First-principles data

Task: estimate the LAK with a full core hole on r2SCAN geometries result for an O atom (neighbours Ga at 1.85 Å (which has 4 O), Zn at 1.93 Å (4 O), Zn at 1.93 Å (4 O)) in amorphous Ga-Zn oxide (Ga:Zn = 1:5) (defect-free, quenched sample 4, 1 eV broadening, energy scale calibrated to ZnO's measured peak) (remark: not checked against measurements; a learned potential made the glass).
Answer: X-ray absorption cross-section σ at O K-edge peak 1 of 2 1.00 Mb and cross section at the 2nd of 2 maxima in the O K-edge NEXAFS 0.98 Mb